With HSE06 on r2SCAN geometries, we obtain for a Ga atom (with a share of the trapped electrons; neighbours O at 1.87, 1.89 and 1.93 Å; nearest metal In at 2.67 Å; 3.57 Å from the defect) at interstitial H (charge -1; as a hydroxyl; nearest metals Ga at 2.4 Å, In at 2.5 Å, Zn at 2.6 Å, In at 2.6 Å and Ga at 3.5 Å) in amorphous phase of InGaZnO4 (3 K/ps quench) (remark: such values missed their lab check; a learned potential made the glass; metals trap two of the electrons, and in HSE06 such forms are almost never as stable as charge +1; includes a lasting rearrangement of the glass) a quadrupole coupling C_Q of ⁷¹Ga of 16.1 MHz and a field-gradient asymmetry η of 0.65.